First-principles data

formula & space group & case & method & remark & result \\
\hline
orthorhombic Ga5AlP4Sb2 & Pmm2 & - & SCAN+rVV10 & - & E_form -0.33 eV/atom \\
trigonal InSiTe3 & P-31m & under biaxial strain of +1.6% in the (0001) plane & HSE03 & - & computed electronic band gap 0.88 eV \\
orthorhombic WAu5 intermetallic & Cmmm & - & HSE & - & elastic-constant Debye temperature TD 193.6 K \\
rhombohedral calcium chromium fluoride CaCrF6 & R-3 & - & vdW-DF-C09 & doubtful: it includes the strain energy of another functional's geometry & E_form -3.14 eV/atom \\
cubic sodium silver tin selenide NaAg3SnSe4 & P-43m & - & MS1 & - & mean atomic volume 29.6 Å^3/atom \\
Nb3Au2 & I4/mmm & - & r2SCAN+D3(BJ) & - & electronic DOS in a window of about ±0.2 eV centered on the Fermi energy 0.642 states/eV per atom \\
Al5As4Sb & I-4 & - & r²SCAN & doubtful & conduction-band effective mass 0.32 m₀ \\
rhombohedral magnesium zinc telluride MgZn3Te4 & R3m & - & PET-MAD-S 1.6 (machine-learned potential) & without LO-TO splitting & highest phonon wavenumber at q = 0 (without LO–TO splitting) 291 cm-1 \\
RbIn4I5 & I4/m & - & HSE & doubtful: it includes the strain energy of another functional's geometry & E_form -0.80 eV/atom \\
La2InNiB2N2 & P-4m2 & - & HISS+SOC & - & mean atomic volume 14.4 Å^3/atom \\
trigonal LaSn2 intermetallic & P-3m1 & - & PET-MAD-S 1.6 (machine-learned potential) & doubtful: it relaxed to a cell whose proportions differ from the given one's by over 8% & E_form -0.64 eV/atom \\
rhombohedral indium sulfide InS & R-3m & - & r2SCAN+D4 & - & E − E(Pnnm) 8.24 meV/atom \\
monoclinic aluminum niobium oxide AlNbO4 & P2/c & - & HSE06+BSE & - & binding energy of the first direct exciton 0.711 eV; lowest dipole-allowed exciton energy 4.283 eV; n at 589 nm including e–h interaction 2.290 \\
tetragonal InCuHgSiS4 & I-4 & - & PET-MAD-S 1.6 (machine-learned potential) & without LO-TO splitting & highest phonon wavenumber at q = 0 (without LO–TO splitting) 508 cm-1 \\
Mn5NiSn2N2 & I4/mmm & - & r²SCAN & - & crystallographic density Dx 7.405 g/cm3; average distance from each atom to its closest neighbor 2.192 Å; unit-cell parameter a 5.749 Å; unit-cell parameter c 8.126 Å; average nearest-neighbor distance around Mn (CN = 2) 2.041 Å; average nearest-neighbor distance around Ni (CN = 2) 1.991 Å \\
monoclinic tungsten zirconium silicide WZrSi2 & P21/m & lattice parameters set to WTiSi2 values & optPBE-vdW & - & electronic DOS in a window of about ±0.2 eV centered on the Fermi energy 0.396 states/eV per atom \\